Computed values

## MgZnO2 (Pmc21) with Ta on 6.25% of the Zn sites (1.3×10²¹ cm⁻³), ordered alloy, periodic array of neutral dopants, at the undoped r2SCAN lattice, site symmetry m, no spin-orbit coupling
LAK on r2SCAN geometries results
remark: not checked against measurements; another form is close in energy, and other methods may prefer it; its carriers are neither clearly free nor bound
doped-to-undoped conduction band velocity ratio at the filling level for one electron per dopant, corrected for supercell band folding: 0.79
Bloch character of the unfolded conduction band at the filling level for one electron per dopant atom: 63 %
Ta contribution to the conduction band at the energy reached by filling it with one electron per dopant: 17 %
pre-doping CB weight on the replaced atom at E_F for 1 e⁻ per dopant: 2.0 %

## ordered inverse spinel dizinc stannate [P4122], Ru_Sn center
r2SCAN with HSE06 band edges results
remark: the carriers may be the host's own; a charge may not be stable; a further charge may be stable
maximum stable charge state, q_max: 2 e

## isolated Cr adatom on single-layer hexagonal BN
transition-state theory on rev-vdW-DF2 results
remark: the same calculation in r2SCAN+rVV10 missed its lab check on barriers; the prefactor is assumed, and may be tenfold off; only a scale, as the barrier is under 3 kT
adatom hop rate per path along the easy diffusion direction at 25 °C: 3.9e+12 s⁻¹
adatom hop rate per path along the easy diffusion direction at 100 °C: 5.4e+12 s⁻¹
adatom hop rate per path along the easy diffusion direction at 250 °C: 8.4e+12 s⁻¹
adatom hop rate per path along the easy diffusion direction at 400 °C: 1.1e+13 s⁻¹

## In-Zn-O in the amorphous phase (In:Zn at. ratio 1:3), Zn atom (bonded to 4 O; 3.63 Å from the defect) at an O vacancy holding one H (charge -1; as H on metal; the missing O was bonded to 1 In and 3 Zn; nearest metals In at 1.7 Å, Zn at 1.9 Å, Zn at 2.0 Å, Zn at 2.2 Å and Zn at 3.1 Å)
r2SCAN results
remark: not checked against measurements; a learned potential made the glass; it may ionize in a larger cell; metals trap two of the electrons, and in HSE06 such forms are almost never as stable as charge +1; without the cell's charged background, about 0.2 eV higher per unit of positive charge; with the core hole its sign may differ
initial-state Zn 1s binding energy relative to the average for zinc in the defect-free film: -0.17 eV
initial-state Zn 1s core-level shift (CLS) from the same atom's binding energy in the pristine structure: -0.06 eV

## Σ9 (114)[1-10] STGB in fcc Cu, tensile test perpendicular to the GB plane at 0 K with fixed in-plane lattice parameters, 54-site bicrystal 2.5 Å wide at its narrowest, GBs 12 Å apart, E_cut = 450 eV
PBEsol results
remark: not checked against measurements; a lower structure of the boundary may exist; the cell's two boundaries interact; a rearranged structure's, as it gave way in part first, so it may depend much on the loading steps; usually a few % past an instability
ideal strength in tension, taken as the highest normal stress: 19.5 GPa

## Bi substitutional at the Mo site of freestanding single-layer 2H-MoSe2
rev-vdW-DF2 results
remark: such values missed their lab check
ε(+/0) − E_v: -0.02 eV
donor ionization energy (+/0): 1.51 eV
(+1/0) charge transition level relative to the vacuum level: -5.55 eV
acceptor ionization energy (0/−): 0.75 eV
E_c − ε(0/−): 0.74 eV
(0/-1) charge transition level relative to the vacuum level: -4.78 eV

## an extra Ag atom in amorphous SiO2 with one OH group to six Si, charge +1, mean over cells
r2SCAN results
remark: not checked against measurements; the glass is a bond-switching model
activation barrier for moving 10 Å from the ground-state site: 0.65 eV

## the aqueous cleavage of the Si-N bond of SiF3-N(CH3)2 (a cluster model of SiCN) by water, 3 further explicit waters, in pure water, associative path
ωB97M-V/C-PCM//B3LYP-D4 results
remark: this method missed its lab check; ωB97M-V's Si-N barriers are far below those from measured etch rates
ΔG‡ at 25 °C (maximum rise in G from the reactants or any prior minimum): 42.2 kJ mol⁻¹
decadic logarithm of the Eyring–Polanyi rate per bond in s⁻¹ at 25 °C in neat water: 5.4

## (101) surface of α-cristobalite SiO2 with 4.9 Q³ silanols/nm², band of the Si-C stretch of CH2 bonded to C and Si (mixed with the symmetric Si-O stretch of O bonded to two Si; skeletal bend at Si bonded to C, two Cl and O; one mode per cell) at the reacting site after the step O-H* + Si(nPr)Cl3 → O-Si(nPr)Cl2* + HCl, cell area 1.6 nm²
rev-vdW-DF2 results
remark: such values missed their lab check in r2SCAN+rVV10; the product may have lower forms
wave number (harmonic): 762 1/cm

## protonolysis channel of the gas-phase TaI5 + (CH3)2NNH2 reaction leading to Ta(CH3N(CH3)NH)I4 + HI
transition-state theory with Eckart tunneling on r2SCAN-D4//ωB97X-D3(BJ) results
remark: the same calculation in ωB97M-V missed its lab check on rates; overstated, as the saddle lies below the reactants
log10 of the high-pressure-limit rate constant (cm³ molecule⁻¹ s⁻¹) at 100 °C: -15.3
log10 of the high-pressure-limit rate constant (cm³ molecule⁻¹ s⁻¹) at 200 °C: -15.4
log10 of the high-pressure-limit rate constant (cm³ molecule⁻¹ s⁻¹) at 300 °C: -15.4
log10 of the high-pressure-limit rate constant (cm³ molecule⁻¹ s⁻¹) at 400 °C: -15.4

## clean Ta(110), Cl atom (bonded to 3 Ta of the surface) of the adsorbed product of the step WCl5 → WCl4* + Cl*, adsorbed at a surface density of 0.81 × 10¹⁴ per cm²
r2SCAN on r2SCAN+rVV10 geometries results
remark: the product may have lower forms
Cl Bader charge (ground state): -0.73 e
final-state Bader charge of Cl, including the core-hole charge: -0.17 e
gain in QTAIM electron population of the adsorbate due to the core hole (exaggerates the charge transfer): 0.50

## hafnium zirconate [Pc], (N_O + Al_Hf) complex, polar orthorhombic phase, Hf and Zr in alternate (001) planes, charge +3, spin 1/2, on the O site with 2 Hf and 1 Zr at a mean 2.11 Å, about C1 symmetry, nucleus: Al with 4 O at 1.79 to 1.89 Å, 1 N at 1.94 Å, 1 Hf at 2.91 Å and 1 Zr at 2.93 Å, part of the defect, 1.94 Å from the atom with the most spin
DD-PBE0 on HSE06 geometries results
remark: the isotropic part lacks core polarization
²⁷Al isotropic hyperfine coupling constant: 33.9 MHz
²⁷Al anisotropic hyperfine constant b (A∥ = a + 2b): 5.20 MHz

## layered hexagonal (held flat) GaN with Ca on 16.7% of the cation sites and Zr on 16.7% of the cation sites, clamped to the wurtzite phase's (0001) plane at +2% biaxial strain, one quasi-random Ga32Ca8Zr8N48 cell
HSE06 on r2SCAN+rVV10 geometries results
remark: not checked against measurements
energy above the wurtzite film: 255.4 meV per formula unit

## near-interface Zn_Hf in an a-HfO2/a-InGaZn4O7 stack, interface 2, depth 1.0 Å into a-HfO2, 7 oxygen neighbors
HISS results
remark: one site in one model; includes a wider rearrangement of the stack; involves a charge at which the stack's own anions bond to each other; the same calculation in HSE06 missed its lab check
effective correlation energy U for defect charge q = 0: 0.99 eV

## amorphous Ta2O5 surface bearing 4.7 OH groups per nm², reaction O-Zr(NEtMe)3* + H2O → O-Zr(NEtMe)2(OH)* + HNEtMe (co-reactant's ligand exchange; following O-H* + Zr(NEtMe)4 → O-Zr(NEtMe)3* + HNEtMe; the grafted Zr is bonded to one O and one OH of the surface), 1.27 nm² surface cell
rev-vdW-DF2//r2SCAN+rVV10 results
remark: not checked against measurements; one patch of a glass that a learned potential made; other bonds change too
energy change on going from the separated reactants to the separated products: -0.22 eV
pre-desorption reaction energy, from separated reactants to adsorbed products: -1.11 eV
energy of desorption of the gaseous product: 0.90 eV

## Al8SbAs7 [F-43m], B on As's site, an ordered alloy, on the 4b site with 4 Al neighbours at a mean 2.48 Å
DD-RSH-CAM results
remark: a further charge may be stable
maximum stable charge state, q_max: 0.00 e
lowest stable defect charge state: -2 e

## heavily doped InGaZnO4 (R3m) in which 1.4×10²¹ lead atoms per cm³ replace 11.1% of the indium atoms, Ga/Zn layer-ordered crystal, charge-neutral dopants repeated periodically, cell at the pristine-host r2SCAN lattice, dopant site symmetry m (Cs)
r2SCAN results
remark: not checked against measurements; the cell's shape limits the site symmetry
interatomic distance from Pb averaged over its first nearest neighbors (1NN): 2.312 Å
minimum nearest-neighbour distance of Pb: 2.301 Å
maximum nearest-neighbour distance of Pb: 2.325 Å
displacement of the Pb atom from its ideal lattice site: 0.09 Å
mean nearest-neighbour distance at the substitution site in the pristine host: 2.188 Å

## Ga-Zn-O in the amorphous phase (Ga:Zn at. ratio 5:1), O atom (bonded to 2 Ga and 1 Zn; 2.87 Å from the defect) at interstitial H (charge -1; as a hydroxyl; nearest metals Ga at 2.3 Å, Ga at 2.4 Å, Ga at 2.4 Å, Zn at 2.7 Å and Ga at 3.1 Å)
r2SCAN results
remark: such values missed their lab check; a learned potential made the glass; metals trap two of the electrons; includes a lasting rearrangement of the glass
electric quadrupole coupling constant C_Q of the O-17 nucleus: 5.48 MHz
EFG tensor asymmetry: 0.42

## wurtzite AlN alloyed with Ca and Ge at 16.7% and 16.7% of the cation sites, respectively, zero stress, single Al32Ca8Ge8N48 SQS, homogeneous polarization switching via the nonpolar h-BN-like phase
HSE06 on r2SCAN+rVV10 geometries results
calculated electronic band gap (at the transition state): 2.6 eV

## AlSb [F-43m], H on Sb's site, neutral, H relaxed off the site, like an interstitial beside a vacancy
PBEsol results
remark: rough, as an atom is too loosely held to be harmonic
on-site force constant of H along the softest direction: 0.6 eV/Å²
on-site force constant of H along the intermediate principal axis: 0.7 eV/Å²
on-site force constant of H along the stiffest direction: 10.2 eV/Å²

## α-aluminum(III) oxide [R-3c], Ca_Al center, charge 0, spin 1/2, about C1 symmetry, nucleus: Al with 6 O at 1.85 to 1.97 Å, 2.85 Å from the atom with the most spin
HSE06 results
remark: the isotropic part lacks core polarization
smallest-magnitude principal value of the ²⁷Al hyperfine tensor: -9.37 MHz
aluminum-27 A-tensor principal value ranked second by magnitude: -11.2 MHz
largest-magnitude principal component of A(²⁷Al): -11.9 MHz

## Rh2Si [Pnma], interstitial N next to a vacancy of Rh, vacancy on the 4c Rh site whose nearest neighbor is Si at 2.47 Å
RPBE results
remark: not checked against measurements
formation energy above that of the most favorable N site, at the Rh-rich extreme where the formation energy of a native defect falls to zero: 1.82 eV
formation energy above that of the most favorable N site, at the Si-rich extreme where the formation energy of a native defect falls to zero: 0.00 eV
relative formation energy of N (most stable site = 0) at chemical potentials midway between the two limits: 0.00 eV

## polar o-Hf0.5Zr0.5O2 co-doped on the cation sublattice with Ge (3.12%) and Ce (3.12%), cell relaxed to zero stress, single Hf15Zr15GeCeO64 SQS, all units switched together via the tetragonal structure
PBEsol results
remark: not checked against measurements
barrier height for polarization switching: 33.2 meV per formula unit
relative energy of the reversed state (initial state = 0, dopants not redistributed): -4.6 meV per formula unit
half of the polarisation reversal 2P_s along the c-axis: 49.1 μC/cm²

## amorphous Ga2O3, O atom (bonded to 3 Ga; 2.91 Å from the defect) at an O vacancy holding one H (charge +1; as H on metal; the missing O was bonded to 3 Ga; nearest metals Ga at 1.7 Å, Ga at 1.9 Å, Ga at 2.8 Å, Ga at 2.9 Å and Ga at 3.2 Å)
LAK on r2SCAN geometries results
remark: such values missed their lab check; a learned potential made the glass
electric quadrupole coupling constant C_Q of the O-17 nucleus: 3.17 MHz

## amorphous indium gallium zinc oxide with an atomic ratio of In:Ga:Zn = 5:1:3, mean spectrum of 48 random O atoms, pristine, broadened by 1 eV, energies aligned to the experimental peak of ZnO
r2SCAN with a full core hole results
remark: such values missed their lab check; a learned potential made the glass
E_onset (O K-edge, σ = 0.25 Mb): 531.69 eV
O K-edge XAS centroid (528–548 eV): 538.43 eV
location of the 1st of 2 maxima in the O K-edge absorption cross-section: 533.9 eV
O K-edge absorption peak energy (2nd of 2 peaks): 537.3 eV

## lone P ad-atom on Mg(0001)
r2SCAN+rVV10 results
remark: not checked against measurements
E_ad, free-atom reference (negative for exothermic adsorption): -3.831 eV

## the reaction CH3OH* → CH3* + OH* on Mo(110) precovered with 2.3 (EtCp) per nm², 1.75 nm² cell
rev-vdW-DF2 results
remark: this method missed its lab check on clean surfaces' barriers; it binds differently on the clean surface; the clean surface's cell may differ in width
difference in gas-referenced transition-state energy between the covered and clean surfaces (covered − clean): 0.45 eV

## Ni2Al3 [P-3m1], S trapped at a vacancy of Al, the lowest of the inequivalent Al sites, S next to 5 Ni and 6 Al
r2SCAN+rVV10 on rescaled r2SCAN geometries results
remark: not checked against measurements; the lowest interstitial has a host atom off its site, which may take a high barrier to reach; in the undisturbed crystal it would dissolve less, bind to vacancies more strongly and perhaps move faster; includes the vacancy's move to another kind of site
interstitial S–vacancy binding energy without zero-point correction (positive = attractive): 3.04 eV
E_b(S–vacancy) for interstitial S (positive = bound, incl. r²SCAN ZPE): 3.05 eV

## the reaction Al(N(CH3)2)2I* → Al(N(CH3)2)2* + I* on Al/Cu-terminated θ-CuAl2(101)
rev-vdW-DF2 results
remark: this method missed its lab check
reaction barrier measured from the adsorbed reactant: 0.49 eV
E_TS relative to the gas-phase reactant: -2.02 eV

## SiO2 on pseudomorphic Si0.75Ge0.25(110) with the in-plane lattice constant of Si, Si dangling bond (backed by three Si, a centre of the Pb family) near the interface, 0.7 Å into the Si0.75Ge0.25 from interface 2, total charge -1, reaction: Si-H + H in a bond of the channel → bare Si + H2
HISS results
remark: one path at one site in one model; the bonds that change differ from those named; the same calculation in HSE06 missed its lab check
energy of the initial state relative to the neutral dangling bond alone, H2 in the gas and an electron at the conduction edge of Si0.75Ge0.25: 0.73 eV
energy of the final state relative to the neutral dangling bond alone, H2 in the gas and an electron at the conduction edge of Si0.75Ge0.25: 0.53 eV

## amorphous indium gallium zinc oxide with an atomic ratio of In:Ga:Zn = 4:2:3, nearest metal to an H on metal at interstitial H (charge -1)
r2SCAN ΔSCF results
remark: not checked against measurements; a learned potential made the glass; without the cell's charged background, about 0.2 eV higher per unit of positive charge; some sites include a lasting rearrangement of the glass; most sites probably have a lower form
Zn 2p XPS binding-energy shift from the element's average in the defect-free film (lowest of 8 sites occupied by Zn): -0.35 eV
Zn 2p chemical shift with respect to the average Zn 2p binding energy in the defect-free film, highest of 8 sites where that atom is zinc: 0.15 eV
ΔE_B(Zn 2p) averaged over the 5 sites with a first coordination shell of 3 O and 1 H, measured from the mean Zn value in the film without defects: 0.09 eV

## cobalt monosilicide [P213], B20 structure, uniaxial tension along [110]
RPBE results
remark: the same calculation in r2SCAN missed its lab check
theoretical tensile strength, taken at the first true-stress peak: 22.8 GPa